{"formula": "VOF2 (vanadium(IV) oxyfluoride)", "sg": "C2", "xc": "HSE06", "theoretical bandgap energy [eV]": 2.95}
{"formula": "Ag2GeTe3", "sg": "Cmc21", "xc": "HSE06", "theoretical bandgap energy [eV]": 0.70, "measured": "Ag2GeTe3 (phase not stated): band gap = 0.25 eV (existence of the compound disputed)"}
{"formula": "CClGd2N3", "sg": "Cmmm", "xc": "HSE06", "theoretical bandgap energy [eV]": 2.85}
{"formula": "AgCaGa2Mg", "sg": "I-4m2", "xc": "r2SCAN", "theoretical bandgap energy [eV]": 0.00}
{"formula": "InMg3Ni4", "sg": "P4/mmm", "xc": "r2SCAN", "theoretical bandgap energy [eV]": 0.00}
{"formula": "BaLaNO", "sg": "R3m", "xc": "HSE06", "theoretical bandgap energy [eV]": 1.95}
{"formula": "NiO9P2TiZn", "sg": "Pnma", "xc": "HSE06", "theoretical bandgap energy [eV]": 4.78}
{"formula": "AgC2FeO6", "sg": "R-3", "xc": "HSE06", "theoretical bandgap energy [eV]": 2.63}
{"formula": "FeLi4O6Rh", "sg": "C2", "xc": "HSE06", "theoretical bandgap energy [eV]": 0.69}
{"formula": "C17H15BrO2", "sg": "P21", "xc": "HSE06", "theoretical bandgap energy [eV]": 2.72}
{"formula": "CeCoCsSe3", "sg": "Cmcm", "xc": "r2SCAN+rVV10", "theoretical bandgap energy [eV]": 0.00}
{"formula": "Bi12CaRh4", "sg": "Im-3", "xc": "r2SCAN+rVV10", "theoretical bandgap energy [eV]": 0.00}
{"formula": "AlCaF6In", "sg": "P312", "xc": "HSE06", "theoretical bandgap energy [eV]": 5.11}
{"formula": "AuO3Se", "sg": "P-1", "xc": "r2SCAN+rVV10", "theoretical bandgap energy [eV]": 0.50}
{"formula": "CsAgIrF6", "sg": "C2", "xc": "HSE06", "theoretical bandgap energy [eV]": 2.15}
{"formula": "RbAlSiO4", "sg": "P63", "xc": "r2SCAN", "theoretical bandgap energy [eV]": 5.27}
{"formula": "Br2Ca2CuO2", "sg": "I4/mmm", "xc": "HSE06", "theoretical bandgap energy [eV]": 3.02}
{"formula": "C12H18Cl2N2PdS", "sg": "P-1", "xc": "HSE06", "theoretical bandgap energy [eV]": 3.52}
{"formula": "NaCmTe2", "sg": "R-3m", "xc": "HSE06", "theoretical bandgap energy [eV]": 1.85}
{"formula": "CsAuPaTe3", "sg": "Cmcm", "xc": "HSE06", "theoretical bandgap energy [eV]": 1.69}
{"formula": "Ba4CaLa3Te8", "sg": "R-3m", "xc": "r2SCAN+rVV10", "theoretical bandgap energy [eV]": 0.00}
{"formula": "BaBiCa", "sg": "P4/nmm", "xc": "HSE06", "theoretical bandgap energy [eV]": 0.00}
{"formula": "Cs2MnV2O6Br2", "sg": "Cmm2", "xc": "HSE06", "theoretical bandgap energy [eV]": 3.16}
{"formula": "Br6GaNaSn2", "sg": "R3", "xc": "HSE06", "theoretical bandgap energy [eV]": 3.04}